Q: What does GGA-PBEsol give for HgZn<sub>3</sub>TeS<sub>3</sub> in Cm?
A: The mean atomic volume is 22.7 A^3/atom.

Task: estimate the DFT-LDA result for Cu<sub>2</sub>Bi<sub>2</sub>O<sub>2</sub>SSe in P4mm.
Answer: mean atomic volume 16.2 A^3/atom

Q: What does r²SCAN give for BaPbS<sub>2</sub> in Pm?
A: The mean atomic volume is 30.9 A^3/atom.

Q: What does r²SCAN give for In<sub>2</sub>Al<sub>2</sub>P<sub>3</sub>Sb in R3m?
A: The mean atomic volume is 25.2 A^3/atom.